LaRuSi2 in P21/m, r2SCAN structure, axes b < a < c / LAK + Boltzmann transport with a constant mean free path (remark: the same calculation in r2SCAN missed its lab check) / apparent charge-carrier density from the modulus of the mean Hall constant at 295 K 3.95 ×10²² cm⁻³ / μ<sub>Hall</sub>/ℓ (T = 295 K, MFP ℓ in nm) 0.756 cm²/Vs
TaPbS<sub>2</sub> in P6<sub>3</sub>/mmc, No. 194, cell and coordinates from the r²SCAN meta-GGA / LAK + Boltzmann transport with a constant mean free path (remark: the same calculation in r2SCAN missed its lab check; may not be converged; so anisotropic that a polycrystal's value can lie far from the mean) / apparent charge-carrier density from the modulus of the mean Hall constant at 295 K 0.685 ×10²² cm⁻³ / μ<sub>Hall</sub>/ℓ (T = 295 K, MFP ℓ in nm) 4.23 cm²/Vs